{"formula": "orthorhombic CoPt₃Ni₃", "sg": "Imm2", "xc": "EAM (force field)", "remark": "without LO-TO splitting", "highest optical phonon frequency at Γ [cm-1]": 268}
{"formula": "monoclinic La₄SnSbTe₂", "sg": "P2/m", "xc": "MACE-MPA-0 (machine-learned potential)", "cell volume per atom [Å^3/atom]": 35}
{"formula": "cubic ordered InSnSb₀.₂₅P₀.₇₅", "sg": "P4̄3m", "xc": "BEEF-vdW", "cell volume per atom [Å^3/atom]": 30}
{"formula": "hexagonal PdPtFe₆", "sg": "P6̄m2", "xc": "HSE06", "net spin moment [Bohr magnetons per atom]": 2.4}
{"formula": "rhombohedral Ag₂HfSO₆", "sg": "R3", "xc": "PBEsol", "hole effective mass (harmonic mean over directions) [m0]": 1.584, "median energy of optical excitations [eV]": 6.986}
{"formula": "SrLa2SnO6", "sg": "R-3", "case": "on the lattice of CaLa2SnO6", "xc": "LDA", "hole effective mass (harmonic mean over directions) [m0]": 1.040}
{"formula": "trigonal Zn₆STe₅", "sg": "P3m1", "case": "(101̄0) in-plane biaxial strain of +1.5%", "xc": "Stillinger-Weber (force field)", "cell volume per atom [Å^3/atom]": 27}
{"formula": "tetragonal ScZrBi", "sg": "I4/mmm", "case": "(110) in-plane biaxial strain of -3%", "xc": "r²SCAN", "a-axis lattice constant [Å]": 4.226, "lattice parameter c [Å]": 15.72, "density ρ [g/cm³]": 8.175, "average nearest-neighbor distance [Å]": 2.923, "shortest Bi–neighbor distance in the first coordination shell [Å]": 2.930, "distance from bismuth to the furthest atom in its first coordination sphere [Å]": 3.101}
{"formula": "tetragonal Cd₃Lu₄Ga", "sg": "P4/mmm", "xc": "PET-OMAD-S (machine-learned potential)", "compression modulus [GPa]": 69}
{"formula": "Ca3CuN2O", "sg": "P4/mmm", "case": "+1% uniaxial strain along [001]", "xc": "v2-sregTM", "D(E) averaged from about 0.2 eV below to about 0.2 eV above E_F [states/eV per atom]": 0.549}
{"formula": "tetragonal Cs₂SnCl₂At₂", "sg": "I4/mmm", "case": "under an applied pressure of 2 GPa", "xc": "WC", "computed electronic band gap [eV]": 1.2}
{"formula": "orthorhombic CH₃PbNO", "sg": "Pnma", "xc": "HSE06+D3(BJ)", "computed lowest direct bandgap [eV]": 4.721}